{"compound": "monoclinic (P21/c) Hf0.5Zr0.5O2 with Sr on 3.12% of the cation sites and Ta on 6.25% of the cation sites", "system": "stress-free, one quasi-random Zr15Hf14Ta2SrO64 cell", "method": "r2SCAN", "remark": "not checked against measurements", "ΔE vs. Pca2_1 [meV per formula unit]": -49.5}
{"compound": "bare monoclinic HfO2(001)", "system": "N atom (bonded to 3 Si) of intact adsorbed trisilylamine, coverage 0.95 per nm²", "method": "HSE06 ΔSCF on r2SCAN+rVV10 geometries", "remark": "its lab check passed, but had no case like this; the surface is metastable, as it has a lower form; at best metastable, as a reacted form is lower; a bond of the surface opens", "N 1s BE (vs. E_vac of the adsorbate-free surface, one-point calibration to experiment) [eV]": 403.36}
{"compound": "AlN(0001) with 0.75 F per top-layer Al atom", "system": "surface F atom (bonded to Al; 0.1 Å below the adsorbate-free surface's top heavy atom; F-Al 1.66 Å; one of 3 alike) beside intact adsorbed SiH4, surface concentration Γ = 1.00 nm⁻²", "method": "PBEsol ΔSCF on r2SCAN+rVV10 geometries", "remark": "its lab check passed, but had no case like this; the slab has an unscreened polarization field; the slab's own field lowers the top's lines by roughly 0.55 eV against the substrate's; a bond of the surface opens", "F 1s BE (vs. E_vac of the adsorbate-free surface, one-point calibration to experiment) [eV]": 690.29}
{"compound": "Al₇BN₈", "space_group": "Cm", "system": "Co-on-B substitution (CoB), chemically ordered alloy", "method": "DD-RSH-CAM", "remark": "less sure for a partly filled d or f shell; this method missed its lab check", "acceptor ionization energy (0/-) [eV]": 1.95, "(0/-) charge transition level below the CBM [eV]": 3.95}
{"compound": "H-covered InN(0001)", "system": "reaction CH3(g) + H* → CH4(g) (abstraction by a radical) at a surface In atom, H on three top atoms in four, 1.30 nm² cell", "method": "r2SCAN+rVV10", "remark": "its electronic state is in doubt", "change in zero-point energy from the separated reactants to the separated products [eV]": 0.24}
{"compound": "near-interfacial C DB (three back bonds to Si) with added F in model 2 of a stack of SiO₂ on {0001}-oriented 4H-SiC", "system": "1.0 Å deep in 4H-SiC, interface 2, C-face (0001̄) 4H-SiC/SiO₂", "method": "HSE06", "remark": "one site in one model; the site was built around H, so may be tight; a lower structure may be missing; not checked against measurements", "binding energy (positive if bound) relative to interstitial F 7.2 Å into the 4H-SiC, Fermi level at the VBM of 4H-SiC [eV]": 3.54, "ΔEb (positive if bound) with respect to F_i 7.2 Å deep in the 4H-SiC, EF at midgap(4H-SiC) [eV]": 3.83, "E_bind(F) w.r.t. F_i 7.2 Å into 4H-SiC, positive if bound, EF at CBM(4H-SiC) [eV]": 0.71}
{"compound": "amorphous In-Ga-Zn oxide (In:Ga:Zn = 1:4:1)", "system": "O atom (bonded to 2 Ga and 1 Zn; 3.36 Å from the defect) at interstitial H (charge -1; as H on metal; nearest metals In at 1.8 Å, In at 3.0 Å, Ga at 3.1 Å, Ga at 3.2 Å and Ga at 3.2 Å)", "method": "HSE06 on r2SCAN geometries", "remark": "such values missed their lab check; a learned potential made the glass; usually not the lowest form at this charge; includes a lasting rearrangement of the glass", "¹⁷O C_Q [MHz]": 2.33}
{"compound": "Al-doped ferroelectric orthorhombic ZrO₂ (Pca2_1) with 12.5% of the cations substituted, the dopants clustered on neighboring sites and charge-compensating vacancies on 3.12% of the O sites", "system": "polarization flipped uniformly in a stress-free Zr₂₈Al₄O₆₂ cell, polar layers and nonpolar spacers trading roles", "method": "r2SCAN+rVV10", "mean anion displacement between the two polarization states, relative to the cations [Å]": 0.458, "average dynamical charge per anion along the switching path [e]": -1.96}
{"compound": "dimerized Si(100) (2×1) with a monolayer of H, one on each dimer atom", "system": "C atom (in C5H7NiO2; bonded to O and 2 C; one of 2 alike) of the adsorbed product of the step Si-H* + Ni(acac)2 → Si-Ni(acac)* + Hacac, surface concentration Γ = 0.85 nm⁻²", "method": "r2SCAN on r2SCAN+rVV10 geometries", "remark": "the product may have lower forms; less sure, as electrons probably drifted into a level that the hole pulls down", "C Bader charge (core-hole state, incl. hole charge) [e]": -0.42, "Bader electrons gained by the adsorbate upon core-hole creation (overestimates the charge transfer)": 0.42}
{"compound": "HfS2 (P-3m1) with N on 2.08% of the S sites (6.2×10²⁰ cm⁻³)", "system": "bulk layered crystal, periodic array of neutral dopants, at the undoped r2SCAN+rVV10 lattice", "method": "r2SCAN on r2SCAN+rVV10 geometries", "remark": "the same calculation in HSE06 missed its lab check", "spin-orbit correction to the optical mass of the rigid-band host at equal hole concentration [%]": 4}
{"compound": "amorphous In-Ga oxide (In:Ga = 2:1)", "system": "Ga atom (bonded to 5 O; 2.86 Å from the defect) at an O vacancy (charge 0; the missing O was bonded to 2 In and 2 Ga; nearest metals In at 1.7 Å, Ga at 1.7 Å, In at 2.1 Å, Ga at 2.9 Å and Ga at 3.6 Å)", "method": "r2SCAN", "remark": "such values missed their lab check; a learned potential made the glass; includes a lasting rearrangement of the glass", "C_Q(⁷¹Ga) [MHz]": -20.5, "EFG asymmetry parameter η": 0.50}
{"compound": "interstitial H in amorphous In-Ga-Sn-Zn oxide (In:Ga:Sn:Zn = 2:1:1:2)", "system": "145-atom sample no. 4", "method": "r2SCAN", "remark": "a learned potential made the glass; not checked against measurements; the RPA puts such levels lower in energy; the trap may ionise in a larger cell", "depth of the thermodynamic transition level ε(+1/-1) below the CBM, using the most stable site for each charge [eV]": -1.10}